DFT results

Sr₂GeO₄ (strontium orthogermanate) (I4/mmm) | HSE06 hybrid DFT | computed least direct gap: 5.07 eV | density: 5.72 g/cm³ | energy above competing phases: 91 meV/atom